First-principles data

1. GaCoRhNb (F-43m, cubic), (110) slab, 10.7 Å thick: BEEF-vdW net spin moment 0.16 μB/atom
2. La2Pt5Zn5 (Pmmm), neutral La vacancy (next to 6 Pt and 12 Zn), 24-atom cell: r2SCAN meta-GGA avg. 1NN radial relaxation around the defect (+ outward, − inward) -0.013 Å, maximum displacement of a host atom from its unrelaxed position 0.042 Å
3. TlGeSbBr6 (P312, trigonal), neutral vacancy on the bromine sublattice (V(Br)), calculated in a cell of 27 atoms: HSE06 hybrid DFT theoretical highest occupied to lowest unoccupied eigenvalue gap 1.338 eV, total spin moment per cell 1 μ_B, maximum site-projected spin moment 0.523 μ_B
4. WNbGe2Si2 (C2/m, monoclinic), (100) slab, 4.1 Å thick: DFT (PBEsol) work function 4.44 eV
5. Mo4W2C5Si (P3m1, trigonal), antimony atom occupying a silicon lattice site (Sb(Si)), site fraction 1/4: MS-PBEl electronic density of states near the Fermi level (within about 0.4 eV) 0.366 states/eV per atom
6. SnGeSi2O8 (P2/m, monoclinic), neutral vacancy on the germanium sublattice (V(Ge)), 48 atoms per supercell, pure elements as reference: DFT-LDA (remark: doubtful: it includes the strain energy of another functional's geometry) formation energy E_f 11.83 eV
7. Pd2PtFe3 (Cmmm, orthorhombic), neutral vacancy on the platinum sublattice (V(Pt)), calculated in a cell of 36 atoms: r2SCAN meta-GGA electronic density of states near the Fermi level (within about 0.4 eV) 0.623 states/eV per atom, spin polarisation near the Fermi level -57.60 %, total spin moment per cell 62.28 μ_B, maximum site-projected spin moment 3.212 μ_B
8. Ru2TbP2 (I4/mmm, tetragonal), (100) slab, 6.0 Å thick: r2SCAN meta-GGA electronic density of states near the Fermi level (within about 0.2 eV) 0.760 states/eV per atom, spin polarisation near the Fermi level -17.98 %, maximum site-projected spin moment 6.002 μ_B
9. hexagonal tantalum heminitride (P-31m, trigonal), (11-20) slab, 10.5 Å thick: DFT (PBEsol) work function 3.87 eV
10. Ga2Mg5Ba (Immm, orthorhombic): r²SCAN+SOC theoretical band gap E_g 0.00 eV
11. Sc6GeS5 (C2/m, monoclinic), selenium atom occupying a sulfur lattice site (Se(S)) (site 3 of 3), site fraction 1/20: DFT (PBEsol) ΔE_sub 0.67 eV
12. WTaTi3C5 (R3m, rhombohedral), neutral vacancy on the titanium sublattice (V(Ti)) (site 2 of 3), 40 atoms per supercell, pure elements as reference: r2SCAN meta-GGA (remark: doubtful: the cell's symmetry or starting geometry may have kept it from a lower structure) formation energy E_f 7.48 eV
13. Pt4HfS2Se8 (P-3m1, trigonal), neutral lithium interstitial defect (Li(i)), calculated in a cell of 45 atoms: r²SCAN+D3(BJ) maximum displacement of a host atom from its unrelaxed position 0.203 Å
14. Cd3Ag2Au4 (C2/m, monoclinic): r2SCAN meta-GGA mean bond length at the Cd site for 11-fold coordination 2.945 Å
15. Tl5LaS4 (C2/m, monoclinic): DFT (PBEsol) S-wave velocity of the polycrystalline material 1.266 km/s, θ_D^el 136.7 K
16. Li2KAs (R-3m, rhombohedral), germanium atom occupying an arsenic lattice site (Ge(As)), site fraction 1/16: PET-OMat-S (machine-learned potential) ΔE_sub 1.97 eV
17. Ta3W2Mo3 (Immm), (010) surface, 9.0 Å film: DFT (PBEsol) (remark: doubtful) electronic density of states near the Fermi level (within about 0.2 eV) 0.619 states/eV per atom
18. Nb2TiSiC4 (P3m1): revTPSS electronic density of states near the Fermi level (within about 0.4 eV) 0.442 states/eV per atom
19. Pb3SnSe4 (P-1), neutral Sn vacancy, 32-atom cell: r²SCAN+rVV10 theoretical max. energy gap near E_F 0.463 eV, theoretical highest occupied to lowest unoccupied eigenvalue gap 0.000 eV
20. copper chromium disulfide (CuCrS2) (R3m, rhombohedral), (11-20) slab, 6.9 Å thick: r2SCAN meta-GGA maximum site-projected spin moment 3.085 μ_B
21. Al4CoRh5 (P4/mmm, tetragonal), (110) slab, 4.2 Å thick: vdW-DF (remark: doubtful: it includes the strain energy of another functional's geometry) surface formation energy 1.82 J/m^2
22. Sn3Ge4Se2Te5 (Cm, monoclinic), gallium atom occupying a tin lattice site (Ga(Sn)) (site 2 of 3), site fraction 1/9: optB88-vdW (remark: doubtful: it includes the strain energy of another functional's geometry) ΔE_sub 0.23 eV
23. MoW3Nb3 (Cm, monoclinic), neutral vacancy on the tungsten sublattice (V(W)) (site 1 of 3), calculated in a cell of 28 atoms: HSE06 hybrid DFT electronic density of states near the Fermi level (within about 0.4 eV) 0.577 states/eV per atom
24. Cu2ZnSiS4 (Pmn21), Se substituting for S (site 1 of 3), 1 in 16: LC-ωPBE theoretical max. energy gap near E_F 7.511 eV, theoretical highest occupied to lowest unoccupied eigenvalue gap 7.511 eV; vs measured: undoped Cu2ZnSiS4 (orthorhombic wurtz-stannite, Pmn21): optical gap = 3.25 eV (optical band edge)
25. Cd2Zn3Te5 (R3m), Se substituting for Te (site 4 of 5), 1 in 20: DD-r²SCANH theoretical max. energy gap near E_F 1.843 eV, theoretical highest occupied to lowest unoccupied eigenvalue gap 1.843 eV; vs measured: Cd0.4Zn0.6Te (alloy, zinc blende, F-43m): optical gap = 1.7 eV (film, direct; thermally evaporated, annealed at 400 C in Ar, UV-VIS-NIR spectroscopy)
26. Ir3Ca2O8 (R-3m, rhombohedral), sodium atom occupying a calcium lattice site (Na(Ca)), site fraction 1/4: r2SCAN meta-GGA electronic density of states near the Fermi level (within about 0.4 eV) 0.594 states/eV per atom
27. wolframite nickel tungsten oxide, sodium atom occupying a tungsten lattice site (Na(W)), site fraction 1/4: PBEsol+DMFT (remark: not the ground state) largest paramagnetic-state d-shell local moment at long times 1.004 μ_B, largest unscreened (instantaneous) d-shell local moment 1.369 μ_B
28. Bi2S2Se, two-dimensional (2D) nanosheet: r2SCAN meta-GGA EA 5.22 eV
29. MoW3S5Te3 (P3m1, trigonal), selenium atom occupying a tellurium lattice site (Se(Te)) (site 1 of 3), site fraction 1/9: r²SCAN+rVV10 lattice constant a 3.284 Å, lattice constant c 26.30 Å, average nearest-neighbor distance at the 3-coordinate dopant site 2.504 Å, relative change in volume per atom -0.695 %
30. CdCaPH (P6_3mc, hexagonal), neutral vacancy on the cadmium sublattice (V(Cd)), calculated in a cell of 32 atoms: TASK (remark: doubtful: the moment doesn't fit the electron count, so bands are partly filled on this k-mesh) total spin moment per cell 1.549 μ_B, maximum site-projected spin moment 0.195 μ_B
31. Na8SbSe7 (Cm, monoclinic), far configuration: r²SCAN+rVV10 pair interaction energy E_int (negative values indicate attraction) -0.398 eV
32. HgNa2Br4 (Cmmm, orthorhombic), neutral mercury-on-sodium antisite (Hg(Na)), 28 atoms per supercell, pure elements as reference: MACE-MPA-0 (machine-learned potential) formation energy E_f 2.98 eV